Computed values

Formula & Symmetry & Case & Method & Remark & Result \\
\hline
Al$_{2}$LaO$_{6}$Sc & P4/mmm, tetragonal & under +2.25% shear between [100] and [001] & SevenNet-0 (machine-learned potential) & - & energy relative to the unstrained cell 1.641 meV/atom; shear stress 2.251 GPa \\
BeCu$_{4}$Ge$_{2}$Se$_{6}$Te$_{2}$Zn & Pm, monoclinic & ε$_{biax}$ = -0.8% in the (001) plane & r²SCAN & - & energy relative to the unstrained cell 1.299 meV/atom; mean in-plane stress, positive in tension -1.069 GPa \\
TiTaCo & Fmmm & +4.5% biaxial strain in the (010) plane & PET-MAD-S 1.6 (machine-learned potential) & - & energy relative to the unstrained cell 34.70 meV/atom; mean in-plane stress, positive in tension 8.246 GPa \\
montroydite (mercury monoxide) & Pnma, orthorhombic & [100] axis strained uniaxially by +0.75% & r²SCAN+D3(BJ) & - & energy relative to the unstrained cell 0.256 meV/atom; uniaxial stress, positive in tension 0.692 GPa \\
Ruddlesden-Popper Ba$_{2}$O$_{4}$Zr & - & under +3% shear between [001] and [100] & LDA & - & energy relative to the unstrained cell 2.223 meV/atom; shear stress 1.459 GPa \\
TiB & Pnma & +1.5% uniaxial strain along [100] & SevenNet-l3i5 (machine-learned potential) & - & energy relative to the unstrained cell 2.043 meV/atom; uniaxial stress, positive in tension 4.072 GPa \\
Na2AgTl3S6 & C2/m & +2.25% biaxial strain in the (001) plane, other dimensions held & PBEsol & - & energy relative to the unstrained cell 7.720 meV/atom; mean in-plane stress, positive in tension 2.448 GPa \\
ordered Hf$_{0.5}$Zr$_{0.5}$S$_{0.25}$Se$_{1.75}$ & P3m1, trigonal & ε$_{biax}$ = -1.5% in the (0001) plane & rev-vdW-DF2 & - & energy relative to the unstrained cell 4.943 meV/atom; mean in-plane stress, positive in tension -1.969 GPa \\
GaGdHg & P6$_{3}$/mmc, hexagonal & +2% [1$\bar{1}$00] uniaxial strain, lateral dimensions fixed & PET-OMat-S (machine-learned potential) & - & energy relative to the unstrained cell 3.480 meV/atom; uniaxial stress, positive in tension 2.237 GPa \\
ordered Hf$_{0.5}$Zr$_{0.5}$Ag$_{4}$ & C2/m, monoclinic & [100] axis strained uniaxially by +2.4% & PBEsol & doubtful & energy relative to the unstrained cell 3.345 meV/atom \\
CoIr$_{2}$Zr$_{4}$ & R$\bar{3}$m, rhombohedral & +2% biaxial strain in (0001), no Poisson relaxation & PET-OMat-S (machine-learned potential) & - & energy relative to the unstrained cell 15.15 meV/atom; mean in-plane stress, positive in tension 6.014 GPa \\
pyrochlore O$_{7}$V$_{2}$Y$_{2}$ & - & ε$_{biax}$ = +2.25% in the (111) plane & SevenNet-0 (machine-learned potential) & - & energy relative to the unstrained cell 7.344 meV/atom; mean in-plane stress, positive in tension 4.339 GPa \\
CoGaMnTi & F$\bar{4}$3m, cubic & ε$_{biax}$ = -1.6% in the (001) plane & MACE-MPA-0 (machine-learned potential) & - & energy relative to the unstrained cell 3.870 meV/atom; mean in-plane stress, positive in tension -2.966 GPa \\
NbIr & P4/mmm & +1% uniaxial strain along [001] & PBEsol & doubtful & energy relative to the unstrained cell 1.410 meV/atom \\
stannite-type Cu$_{2}$GeHgS$_{4}$ & - & ε$_{biax}$ = -2% in the (100) plane & PET-OMat-S (machine-learned potential) & - & energy relative to the unstrained cell 3.524 meV/atom; mean in-plane stress, positive in tension -1.380 GPa \\
Ag$_{4}$Ba$_{2}$PSn$_{3}$ & P$\bar{4}$m2, tetragonal & under +3% shear between [110] and [001] & SevenNet-0 (machine-learned potential) & - & energy relative to the unstrained cell -0.547 meV/atom; shear stress -0.008 GPa \\
Ti8Si2C3N & Cm & +3% shear strain between [001] and [010] & GFN1-xTB (tight binding) & - & energy relative to the unstrained cell 3.012 meV/atom; shear stress 2.641 GPa \\
CuO (copper monoxide) & R3m, rhombohedral & ε$_{biax}$ = +0.8% in the (0001) plane & SevenNet-0 (machine-learned potential) & - & energy relative to the unstrained cell 0.554 meV/atom; mean in-plane stress, positive in tension 0.965 GPa \\
XeF4 & I4/m & +4.5% shear strain between [001] and [110] & rVV10 & - & energy relative to the unstrained cell 0.521 meV/atom; shear stress 0.240 GPa \\
B1 lead monotelluride & - & under +2.4% shear between [110] and [001] & GFN1-xTB (tight binding) & - & energy relative to the unstrained cell 0.801 meV/atom; shear stress 0.335 GPa \\
Mg3ZnO4 & Pmmm & +2% biaxial strain in the (100) plane & AM05 & - & energy relative to the unstrained cell 7.414 meV/atom; mean in-plane stress, positive in tension 6.676 GPa \\
Ga2PAs & Cm & +3% biaxial strain in the (010) plane, other dimensions held & PBEsol & - & energy relative to the unstrained cell 21.17 meV/atom; mean in-plane stress, positive in tension 4.959 GPa \\
CsF$_{6}$GaHg & P312, trigonal & under +1.5% shear between [11$\bar{2}$0] and [1$\bar{1}$00] & r²SCAN & - & energy relative to the unstrained cell 0.098 meV/atom; shear stress 0.106 GPa \\
NiAs-type AlAs & P63/mmc & -2% biaxial strain in the (0001) plane & HSE06 & doubtful & energy relative to the unstrained cell 7.956 meV/atom \\